First-principles data

Calculations on a Sb substitutional on Te (site 2 of 2) in ordered BaSe0.25Te0.75 (No. 47) (1 out of 12) with TM yield a calculated max. energy gap near E_F of 1.078 eV and a calculated HOMO-LUMO gap of 0.031 eV. With WC, we obtain for B8As3P5 (No. 8) (remark: doubtful: it includes the strain energy of another functional's geometry) an E_mix (ref. BP and BAs, both P63mc) of 9.425 meV/atom.